Simulation summary

formula & space group & case & method & computed smallest direct gap [eV] & experimental value \\
\hline
(1 1 1)-oriented Ra₂Sn surface & Fm3̄m & d_slab = 14.7 Å & HSE06 & 0.740 & - \\
MgCdSTe & R3m & - & HISS+SOC & 1.213 & - \\
MgNb₂S₄ & Pnnm & - & HISS & 1.509 & - \\
(0 1 0)-oriented CdHg₄SeTe₄ surface & Imm2 & d_slab = 4.6 Å & HSE06 & 1.726 & - \\
Li2CaBr4 & C2/m & (110) surface, 12.1 Å film & HSE06 & 5.646 & - \\
(1 1 0)-oriented Pb₃Se₂Te surface & P2/m & d_slab = 7.6 Å & HSEsol & 1.303 & - \\
(1 1 0)-oriented Lu₂ZrO₅ surface & Cmcm & d_slab = 7.6 Å & HISS+SOC & 5.816 & - \\
(0 1 0)-oriented CaH₂F₄ surface & Fddd & d_slab = 12.6 Å & HSE06 & 9.207 & - \\
(0 1 0)-oriented Ga₃NPAs surface & Imm2 & d_slab = 7.4 Å & HSE06 & 0.787 & - \\
KZnP & - & slab cut parallel to the (112̄0) plane, about 8 Å thick, with rubidium in place of the outermost potassium & HSE06 & 2.045 & - \\
CsCNSe & Pnma & (010) surface, 12.7 Å film & PBEsol & 3.715 & - \\
KLi2Sb & Pmmn & - & PBEsol & 0.916 & - \\
(101̄1)-oriented Li₂CaAg₂P₂ surface & R3̄m & d_slab = 10.9 Å & HSE12 & 1.126 & - \\
(0 0 1)-oriented AgBS₂ surface & C2/c & d_slab = 6.9 Å & LDA & 2.062 & - \\
LiI & Fm-3m & - & HSE06 & 5.337 & band gap 5.9 eV \\
RbZnP & P-6m2 & (11-20) surface, 12.2 Å film & HISS+SOC & 2.173 & - \\